DFT results

r2SCAN gives K2HCl [P4/mmm, #123] (remark: doubtful: it includes the strain energy of another functional's geometry) a ΔH_mix relative to KCl (Fm-3m) and KH (Fm-3m) of 33.54 meV per atom.